Computed values

Task: estimate the r²SCAN result for monoclinic Cu2BiO3 in P21/c, monoclinic.
Answer: shear modulus (Hill average) 23.20 GPa, Young's modulus (Hill average) 64.30 GPa, highest zone-centre vibration of the computed cell 596.3 cm⁻¹, Poisson's ratio (Hill average) 0.386, longitudinal speed of sound in a polycrystal 3.980 km/s and transverse speed of sound in a polycrystal 1.715 km/s

Q: What does SevenNet-0 (machine-learned potential) give for CuIn2PSe2 in I-4m2?
A: The shear modulus (Hill average) is 21.00 GPa, the Young's modulus (Hill average) is 55.66 GPa, the elastic constant C11 is 86.82 GPa, the elastic constant C12 is 31.42 GPa, the elastic constant C13 is 42.21 GPa and the elastic constant C33 is 72.33 GPa.

Task: estimate the PET-OMat-S (machine-learned potential) result for trigonal ZrNb3CN3 in P3m1, trigonal.
Answer: shear modulus (Hill average) 145.0 GPa, Young's modulus (Hill average) 371.6 GPa, elastic constant C11 499.2 GPa, elastic constant C12 179.4 GPa, elastic constant C13 165.6 GPa and elastic constant C33 533.3 GPa

Task: estimate the PBEsol result for Al4TiGeO10 in Amm2.
Answer: shear modulus (Hill average) 99.44 GPa, Young's modulus (Hill average) 255.6 GPa and Poisson's ratio (Hill average) 0.285

Q: What does PET-OMAD-S+D3(BJ) (machine-learned potential) give for monoclinic ordered HgS0.6Se0.4 in C2, monoclinic?
A: The shear modulus (Hill average) is 12.28 GPa, the Young's modulus (Hill average) is 34.46 GPa and the Poisson's ratio (Hill average) is 0.403.

Task: estimate the MACE-MPA-0 (machine-learned potential) result for monoclinic ordered ScTa0.5Nb0.5O4 in P2, monoclinic.
Answer: shear modulus (Hill average) 65.41 GPa, Young's modulus (Hill average) 173.0 GPa, Poisson's ratio (Hill average) 0.322, longitudinal speed of sound in a polycrystal 6.638 km/s, transverse speed of sound in a polycrystal 3.399 km/s and elastic Debye temperature 494.9 K

Q: What does MACE-MPA-0 (machine-learned potential) give for ThPbI2Br4 in Cc?
A: The shear modulus (Hill average) is 5.58 GPa, the Young's modulus (Hill average) is 14.25 GPa, the highest zone-centre vibration of the computed cell is 198.0 cm⁻¹, the energy of mixing from ThPbI6 and ThPbBr6 in the P-31c structure is -2.027 meV/atom, the Poisson's ratio (Hill average) is 0.278 and the longitudinal speed of sound in a polycrystal is 1.922 km/s.

Q: What does r²SCAN give for triclinic ordered Ta0.5Nb0.5As2 in P1, triclinic?
A: The shear modulus (Hill average) is 101.1 GPa, the Young's modulus (Hill average) is 244.0 GPa, the Poisson's ratio (Hill average) is 0.207, the longitudinal speed of sound in a polycrystal is 5.591 km/s, the transverse speed of sound in a polycrystal is 3.398 km/s and the elastic Debye temperature is 425.4 K.

Q: What does PET-MAD-S 1.6 (machine-learned potential) give for rhombohedral Sc4PtCu2Al in R-3m, rhombohedral?
A: The shear modulus (Hill average) is 43.14 GPa, the Young's modulus (Hill average) is 111.4 GPa, the elastic constant C11 is 150.7 GPa, the elastic constant C12 is 67.24 GPa, the elastic constant C13 is 49.61 GPa and the elastic constant C33 is 166.6 GPa.

Task: estimate the r²SCAN+D3(BJ) result for triclinic HgVO3 in P-1, triclinic.
Answer: shear modulus (Hill average) 22.03 GPa, Young's modulus (Hill average) 57.88 GPa and Poisson's ratio (Hill average) 0.314

Q: What does Stillinger-Weber (force field) give for ZnHg3SSeTe2 in Fmm2?
A: The shear modulus (Hill average) is 18.20 GPa, the Young's modulus (Hill average) is 49.03 GPa, the highest zone-centre vibration of the computed cell is 392.7 cm⁻¹, the energy of mixing from Zn4SSeTe2 and Hg4SSeTe2 in the P-4m2 structure is 4.474 meV/atom, the Poisson's ratio (Hill average) is 0.347 and the longitudinal speed of sound in a polycrystal is 3.213 km/s.

Task: estimate the SevenNet-l3i5 (machine-learned potential) result for hexagonal Ti4SiC2As in P-6m2, hexagonal.
Answer: shear modulus (Hill average) 71.22 GPa, Young's modulus (Hill average) 182.5 GPa, elastic constant C11 225.2 GPa, elastic constant C12 83.72 GPa, elastic constant C13 101.5 GPa and elastic constant C33 229.6 GPa

Q: What does Stillinger-Weber (force field) give for orthorhombic ordered Cd0.25Zn0.625Hg0.125S0.25Te0.75 in Amm2, orthorhombic?
A: The shear modulus (Hill average) is 23.48 GPa, the Young's modulus (Hill average) is 62.09 GPa, the highest zone-centre vibration of the computed cell is 408.3 cm⁻¹, the energy of mixing from CdHg3STe3 and CdZn3STe3 in the Pmm2 structure is 1.604 meV/atom, the Poisson's ratio (Hill average) is 0.322 and the longitudinal speed of sound in a polycrystal is 3.905 km/s.

Task: estimate the MACE-MPA-0 (machine-learned potential) result for monoclinic RhNiPt3 in Cm, monoclinic.
Answer: shear modulus (Hill average) 80.49 GPa, Young's modulus (Hill average) 217.5 GPa, highest zone-centre vibration of the computed cell 185.3 cm⁻¹, energy of mixing from RhNi4 and RhPt4 in the I4/m structure -32.76 meV/atom, Poisson's ratio (Hill average) 0.351 and longitudinal speed of sound in a polycrystal 4.536 km/s

Q: What does PET-OMat-S+D3(BJ) (machine-learned potential) give for monoclinic YSc2H3I6 in Cm, monoclinic?
A: The shear modulus (Hill average) is 16.29 GPa, the Young's modulus (Hill average) is 41.51 GPa, the energy of mixing from ScHI2 and YHI2 in the R3m structure is 6.690 meV/atom and the Poisson's ratio (Hill average) is 0.274.

Task: estimate the PET-OMAD-S (machine-learned potential) result for HfTaPt2Si2 in Pmn21.
Answer: shear modulus (Hill average) 85.92 GPa, Young's modulus (Hill average) 226.4 GPa, highest zone-centre vibration of the computed cell 400.1 cm⁻¹, energy of mixing from HfPtSi and TaPtSi in the Pnma structure -0.270 meV/atom, Poisson's ratio (Hill average) 0.317 and longitudinal speed of sound in a polycrystal 4.693 km/s

Q: What does PET-OMat-S+D3(BJ) (machine-learned potential) give for rhombohedral Ta2Cr2O11 in R-3m, rhombohedral?
A: The shear modulus (Hill average) is 33.66 GPa, the Young's modulus (Hill average) is 79.06 GPa, the elastic constant C11 is 162.4 GPa, the elastic constant C12 is 52.20 GPa, the elastic constant C13 is 18.84 GPa and the elastic constant C33 is 22.48 GPa.

Task: estimate the SevenNet-l3i5 (machine-learned potential) result for monoclinic Sc6N5 in C2/m, monoclinic.
Answer: shear modulus (Hill average) 101.2 GPa, Young's modulus (Hill average) 251.2 GPa, Poisson's ratio (Hill average) 0.241, longitudinal speed of sound in a polycrystal 8.612 km/s, transverse speed of sound in a polycrystal 5.029 km/s and elastic Debye temperature 709.5 K

Q: What does PBEsol give for triclinic Al4GaN3As2 in P1, triclinic?
A: The shear modulus (Hill average) is 66.09 GPa, the Young's modulus (Hill average) is 168.7 GPa, the highest zone-centre vibration of the computed cell is 628.6 cm⁻¹, the energy of mixing from Ga5N3As2 and Al5N3As2 in the C2 structure is 18.83 meV/atom, the Poisson's ratio (Hill average) is 0.276 and the Vickers hardness (empirical estimate) is 9.980 GPa.

Q: What does MACE-MPA-0+D3(BJ) (machine-learned potential) give for monoclinic La2NiTiO6 in P21/c, monoclinic?
A: The shear modulus (Hill average) is 78.44 GPa, the Young's modulus (Hill average) is 204.5 GPa, the Poisson's ratio (Hill average) is 0.304, the longitudinal speed of sound in a polycrystal is 6.520 km/s, the transverse speed of sound in a polycrystal is 3.463 km/s and the elastic Debye temperature is 500.5 K.

Q: What does PET-MAD-S 1.6 (machine-learned potential) give for PtAg3 in C2/m?
A: The shear modulus (Hill average) is 34.22 GPa, the Young's modulus (Hill average) is 93.56 GPa, the Poisson's ratio (Hill average) is 0.367, the longitudinal speed of sound in a polycrystal is 3.558 km/s, the transverse speed of sound in a polycrystal is 1.631 km/s and the elastic Debye temperature is 213.9 K.

Q: What does PET-OMAD-S (machine-learned potential) give for monoclinic Pt8Ag3PdGe4 in Cm, monoclinic?
A: The shear modulus (Hill average) is 31.85 GPa, the Young's modulus (Hill average) is 89.87 GPa, the highest zone-centre vibration of the computed cell is 228.1 cm⁻¹, the energy of mixing from Pt2PdGe and Pt2AgGe in the C2/m structure is -0.287 meV/atom, the Poisson's ratio (Hill average) is 0.411 and the longitudinal speed of sound in a polycrystal is 3.701 km/s.

Task: estimate the SevenNet-l3i5 (machine-learned potential) result for MnFe6Ni7 in P4/mmm.
Answer: shear modulus (Hill average) 63.94 GPa, Young's modulus (Hill average) 174.0 GPa, elastic constant C11 300.3 GPa, elastic constant C12 119.8 GPa, elastic constant C13 198.4 GPa and elastic constant C33 244.7 GPa

Task: estimate the MACE-MPA-0 (machine-learned potential) result for monoclinic LaYSi2O7 in C2, monoclinic.
Answer: shear modulus (Hill average) 46.72 GPa, Young's modulus (Hill average) 124.1 GPa, highest zone-centre vibration of the computed cell 982.3 cm⁻¹, Poisson's ratio (Hill average) 0.329, longitudinal speed of sound in a polycrystal 6.568 km/s and transverse speed of sound in a polycrystal 3.319 km/s